Computed values

reaction of In(CH₃)₃ with Si₂Cl₆ to form In(SiCl₃)(CH₃)₂ and SiCl₃CH₃ in the gas phase; ωB97X-D3(BJ); transition-state entropy at 298 K and 1 bar (relative to the separated reactants, singlet path, step 2 of 2): -206.8 J/(mol K); zero-point contribution to the transition-state enthalpy (relative to the separated reactants, singlet path, step 2 of 2): 10.0 kJ/mol